Zr₃GeN₂ (P6₃/mmc) | r²SCAN | spread of the SC gap Δ(k) over the FS (r2SCAN, incl. any SOC correction) 47 % | clean-limit λ_L (r2SCAN, SOC-corrected where applicable) 60 nm | coherence length ξ of the defect-free superconductor 167 nm | λ⟨ω²⟩ (r2SCAN, with any SOC correction) 601 meV² | logarithmic moment ω_log of the Eliashberg spectral function at the r2SCAN level, after any spin-orbit correction 22.1 meV